DFT results

1. triclinic InGaAl2AsPSb2 (P1): r2SCANh energy of mixing ΔE_mix (reference states: InGaAl2P2Sb2 and InGaAl2As2Sb2, both in space group P2) 0.928 meV/atom